Simulation summary

formula & space group & case & functional & remark & result \\
\hline
NbCs2OCl5 & I4mm, tetragonal & V_Cl^× (site 2 of 2), 36-site supercell & DFT (r2SCAN) & - & avg. 1NN radial relaxation around the defect (+ outward, − inward) 0.006 Å; maximum host-atom displacement 1.287 Å \\
CuWTi2 & P4/mmm, tetragonal & V_W^×, vs. pure elements, 32 atoms/cell & BEEF-vdW & doubtful: it includes the strain energy of another functional's geometry & formation energy 1.8 eV \\
NaKCsP (10-10) surface & P-3m1, trigonal & d_slab = 4.5 Å & HSE12s & - & VBM depth below vacuum 1.6 eV \\
ZnSnSSe & P3m1, trigonal & sheet, layer count 3 & r2SCAN+rVV10 & doubtful & electron affinity 3.9 eV \\
CoCu & R-3m & - & r2SCAN+rVV10 & - & calculated bandgap energy 0.0 eV \\
Ag2RhSr4 (110) surface & C2/m, monoclinic & d_slab = 4.4 Å & SOGGA & doubtful & electron work function 2.3 eV \\
Ir3Fe & P4/mmm, tetragonal & Be_Fe, substituted fraction x = 1/8 & DFT (r2SCAN) & doubtful & energy of substitution 0.4 eV \\
AlSrO3 & Pm-3m, cubic & - & hybrid DFT (HSE06) & - & calculated bandgap energy 0.0 eV \\
SnPb3SSe3 (010) surface & Cm, monoclinic & d_slab = 8.5 Å & PET-OMat-S (machine-learned potential) & - & surface energy per unit area 0.2 J/m^2 \\
Nb4IrRhAl6 & P-3m1 & - & DFT (r2SCAN) & - & average volume per atom 15 Å³/atom \\
CuInTe2 (copper indium ditelluride) & R3m, rhombohedral & Cu_In^×, vs. pure elements, 28 atoms/cell & DFT (PBEsol) & - & formation energy 0.4 eV \\
In4Ga3Te6Se & P-1 & neutral Te vacancy (next to 2 Ga and 4 In), 28-atom cell, from the pure elements & hybrid DFT (HSE06) & doubtful: it includes the strain energy of another functional's geometry & formation energy 0.9 eV \\
MoTa2 (11-20) surface & P-3m1, trigonal & d_slab = 9.1 Å & DFT-LDA & - & near-Fermi-level density of states (DOS, window half-width ≈ 0.2 eV) 0.965 states/eV per atom \\
LaCu2 & - & (110) film, about 13 Å thick & vdW-DF-cx & - & electron work function 2.7 eV \\
Cu3SbSe4 & P-43m & P substituting for Se, 1 in 16 & r2SCAN+SOC & - & near-Fermi-level density of states (DOS, window half-width ≈ 0.4 eV) 0.421 states/eV per atom \\
Ga4InTe7 & Pmn21, orthorhombic & V_Ga^× (site 1 of 2), vs. pure elements, 24 atoms/cell & DFT-LDA & doubtful: it includes the strain energy of another functional's geometry & formation energy 2.0 eV \\
AuRbCsP & Amm2, orthorhombic & V_Au^×, vs. pure elements, 32 atoms/cell & DFT (r2SCAN) & - & formation energy 1.9 eV \\
Co4TaTi5 (110) surface & P4/mmm, tetragonal & d_slab = 4.2 Å & DFT (r2SCAN) & doubtful & near-Fermi-level density of states (DOS, window half-width ≈ 0.2 eV) 0.727 states/eV per atom; spin polarization around the Fermi energy 2.98 %; maximum local spin moment 1.108 μB \\
BiScCa2O6 & P21/c, monoclinic & As_Bi, substituted fraction x = 1/4 & HISS & - & calculated largest energy gap near the Fermi level 4.390 eV; calculated highest occupied to lowest unoccupied eigenvalue gap 4.390 eV \\
Al2InMgSr & Imm2, orthorhombic & Ca_Sr, substituted fraction x = 1/9 & PET-OMAD-S (machine-learned potential) & - & energy of substitution 0.2 eV \\
Nb6AlMg2C3 & Cm, monoclinic & - & vdW-DF3-opt2 & - & near-Fermi-level density of states (DOS, window half-width ≈ 0.4 eV) 0.474 states/eV per atom \\
Mn2CaBaO5 & P4/mmm, tetragonal & - & DFT (r2SCAN) & not the ground state & net magnetization 0.9 Bohr magnetons per atom \\
AlWNbTi & P4mm, tetragonal & - & PET-OMat-S (machine-learned potential) & - & elastic constant C44 80.45 GPa; Voigt-Reuss-Hill Poisson ratio ν_VRH 0.294; longitudinal acoustic velocity (polycrystalline average) 5.431 km/s; S-wave velocity of the polycrystalline material 2.931 km/s; Debye temperature derived from elastic moduli 381.1 K \\
Ag8Ni & I4/mmm, tetragonal & - & DFT (PBEsol) & - & near-Fermi-level density of states (DOS, window half-width ≈ 0.2 eV) 0.335 states/eV per atom; Hill shear modulus 38.68 GPa; Hill Young's modulus EH 105.3 GPa; elastic constant C11 186.1 GPa; elastic constant C12 78.62 GPa; elastic constant C13 115.1 GPa \\
Zr2Ge & P31m, trigonal & V_Ge^× (site 2 of 2), 27-site supercell & DFT (r2SCAN) & - & near-Fermi-level density of states (DOS, window half-width ≈ 0.4 eV) 0.699 states/eV per atom \\
FeCoAs & P31m & - & DFT-LDA & - & near-Fermi-level density of states (DOS, window half-width ≈ 0.4 eV) 1.016 states/eV per atom; spin polarization around the Fermi energy -58.53 %; maximum local spin moment 2.109 μB \\
Pd2BaGeAs (100) surface & I4/mmm, tetragonal & d_slab = 4.4 Å & hybrid DFT (HSE06) & - & calculated bandgap energy 0.0 eV \\
Ca2HfBiO6 & C2/m & - & DFT-LDA & - & calculated bandgap energy 0.0 eV \\
Cs2PdSe2 & Pbam & - & r2SCAN+D3(BJ) & - & mh* (harmonic average over directions) 0.954 m₀ \\
HfTi3CN3 & Amm2, orthorhombic & - & r2SCAN+SOC & - & near-Fermi-level density of states (DOS, window half-width ≈ 0.4 eV) 0.360 states/eV per atom \\
CuAuBa2As2 & P-6m2, hexagonal & Pb_Cu, substituted fraction x = 1/4 & TM & - & near-Fermi-level density of states (DOS, window half-width ≈ 0.4 eV) 0.279 states/eV per atom \\
Cs2Ba3Cu2Sb2S10 & P-1 & Br substituting for S (site 1 of 5), 1 in 20 & DFT (PBEsol) & - & net spin magnetic moment per cell 1 μB; maximum local spin moment 0.180 μB \\